When Na5Ti2S6 [C2/c] is calculated with DFT-r2SCAN, the avg. Bader charge (Na) is 0.87 e, the avg. Bader charge (Ti) is 1.70 e and the avg. Bader charge (S) is -1.29 e.

We ran r2SCAN+rVV10 on rhombohedral Ag2Br6KTl [R3] and found that its avg. Bader charge (K) is 0.84 e, its avg. Bader charge (Tl) is 1.14 e, its avg. Bader charge (Ag) is 0.54 e and its avg. Bader charge (Br) is -0.51 e.